bare NiSi(010), in the setting Pnma, whose b is the shortest axis, surface Ni atom (bonded to H and 4 Si, and to Al of the adsorbate; 0.2 Å above the adsorbate-free surface's top heavy atom) beside intact adsorbed AlH3(NMe3), coverage 0.89 per nm² by PBEsol ΔSCF on r2SCAN+rVV10 geometries (remark: its lab check passed, but had no case like this; the thin slab distorts; the surface is metastable, as it has a lower form; at best metastable, as a reacted form is lower) -> core-level Ni 2p3/2 binding-energy shift (relative to the substrate's own line) -0.27 eV